r2SCAN+U run on Ba₇CoCu₂₄O₃₂ [Fmm2] finished: density = 5.42 g cm⁻³, decomposition energy (negative if stable) = 46 meV atom⁻¹
r2SCAN run on Cd₂SSe [P4̄m2] finished: total magnetic moment per atom = 0.00 μB per atom
r2SCAN+U run on Ba₃Cr₄O₃₂P₈Y [C2] (remark: the magnetic order is undecided) finished: maximum local moment m_max = 2.28 μ_B, saturation magnetisation μ_0M_s = 0.17 T, energy of the lowest non-ferromagnetic order relative to the ferromagnetic state = 0.0 meV per magnetic atom
r2SCAN run on Fe₈Mn (100) surface [I4/mmm] finished: surface formation energy = 2.26 J m⁻²
r2SCAN run on SrPd4Si2 [P42/mnm] finished: bulk modulus B = 132 GPa
r2SCANh run on MgN₅Ti₄ [I4/m] finished: density = 5.04 g cm⁻³, decomposition energy (negative if stable) = -2 meV atom⁻¹
rev-vdW-DF2 run on BiScTe3 [R3m] finished: E_form = -0.71 eV atom⁻¹
HSE06 run on Cu₃MnNi₄O₄₈V₁₆ [C2] finished: V/N = 13.3 Å³ per atom
the study of adsorption in HSE06+D4 (starting from r2SCAN's structures) run on CuZr4S8 [P3m1], (0001) surface finished: E_ads(H) from HSE06+D4 = 0.82 eV, E_ads(N) from HSE06+D4 = 0.34 eV, HSE06+D4 adsorption energy difference (H minus N) = 0.478 eV
r2SCAN+rVV10, against HSE06's band edges run on O₄Sn₃ [P2₁/c], Sn-site Mo finished: donor ionization energy ΔE_D from the conduction band edge = 1.24 eV, depth ΔE of the deepest defect level from the closer of E_c and E_v = 1.24 eV
r2SCAN+rVV10 run on AsSbSe₃ [Pnma], neutral vacancy on the Sb sublattice finished: net moment change per monovacancy (ΔM_vac) = 0.00 μ_B
r2SCAN+rVV10 run on CdMg₂Se₅Zn₂ [C2] finished: shear modulus μ = 20 GPa, tensile modulus = 55 GPa
HSE06 run on Cs2HgNiCl6 [I4/mmm] finished: computed smallest valence-to-conduction band separation at the same k-point = 1.85 eV, computed SOC-corrected band gap = 1.83 eV
RPBE run on RhSn₄Sr (112) surface [Cmcm] finished: surface formation energy = 0.41 J m⁻²
DD-r2SCANH run on GaO₃Pr [Pnma] (remark: 4f levels left out) finished: smallest vertical gap relative to the band gap E_g, both from DD-r2SCANH = 0.04 eV
r2SCAN+rVV10 run on Ag2ZnGeSeS3 [Cm] finished: density = 5.03 g cm⁻³, decomposition energy (negative if stable) = 37 meV atom⁻¹, cohesive energy E_c = 3.42 eV atom⁻¹